First-principles data

At the HSE06 ΔSCF level, a Hf atom (bonded to 6 O at 2.00 to 2.18 Å; 2.5 Å from the defect's centre; 1.6 Å into the monoclinic HfO2 from the interface) at an O vacancy (charge 0; 0.2 Å into the monoclinic HfO2 from the interface) in a stack of m-HfO2(001) on a-SiO2 (remark: atoms' shifts narrowly missed their lab check; one small model of the interface; the frozen core made Hf's shifts 21% too large in test molecules) shows a Hf 4f BE shift vs. the same atom without the defect of -0.35 eV. At the r2SCAN ΔSCF level, the sulfur–carbon complex (SO–CO) in monoclinic HfO2 (P21/c, No. 14) (charge 0, on the O site with 3 Hf at 2.04 to 2.14 Å and the O site with 4 Hf at 2.14 to 2.25 Å, atom: Hf with 5 O at 2.05 to 2.33 Å, 1 C at 2.18 Å and 1 S at 2.55 Å, 2.2 Å from the defect) (remark: such values missed their lab check, which had only other elements; the frozen core may make Hf's shifts 10 to 20% too large) shows a Hf 4f binding energy shift with respect to the pristine bulk of -0.72 eV, an initial-state term of ΔE_B(Hf 4f) (defective minus perfect crystal) of -0.42 eV and a core-hole screening component of the hafnium 4f XPS chemical shift vs. the defect-free crystal of -0.30 eV. According to r2SCAN ΔSCF, a Hf atom (bonded to 5 O at 1.89 to 2.12 Å; 3.5 Å from the defect's centre; 3.4 Å into the amorphous HfO2 from the electrode's outer plane) at La on Hf's site (2.9 Å into the amorphous HfO2 from the electrode's outer plane) in a stack of TiN(001)/a-HfO2/TiN(001) (+5.2 O/nm²) (remark: atoms' shifts narrowly missed their lab check; one small model of the interface; the stack has a lower, rebuilt form; includes a wider rearrangement of the stack; atoms move off their sites; the frozen core made Hf's shifts 21% too large in test molecules) has a Hf 4f BE shift vs. the same atom without the defect of -0.81 eV.